beta-Si$_{3}$N$_{4}$ (space group P6$_{3}$/m, no. 176), Hf substituting for Si, charge -1, spin 1/2, about Cs symmetry, nucleus: Si with 4 N at 1.65 to 1.75 Å, 3.06 Å from the atom with the most spin, mean of 2 alike
functional: PBEsol on HSE06 geometries
atomic spin population (Voronoi partitioning): 0.015 electrons

breakdown of COH already adsorbed on Al/Ir-terminated IrAl(110) into OH* and adsorbed C
functional: optB88-vdW//rev-vdW-DF2
remark: not checked against measurements
reaction energy with each species adsorbed separately: 0.27 eV

amorphous SiO$_{2}$ film surface with an areal OH density of 4.1/nm², reaction OH* + FC6H4NH2 → C6H5FN* + H2O, supercell area of 1.45 nm²
functional: HSE06-D3(BJ)//r2SCAN+rVV10
remark: not checked against measurements; one patch of a glass that a learned potential made; the slab has a lower form
reaction energy with the products still adsorbed, referenced to the separated reactants: -0.53 eV
overall energy change of reaction from isolated reactants to isolated products: -0.03 eV
byproduct desorption energy, E$_{des}$: 0.49 eV

an isolated pair of neutral Y and Tl atoms, lowest electronic state found, relative to the separate atoms
functional: scalar-relativistic CCSD(T)
remark: not checked against measurements; lacks spin-orbit coupling, which matters here; less sure, as one determinant describes the pair poorly
interatomic potential energy U(r) at r = 2.2 Å: 2.249 eV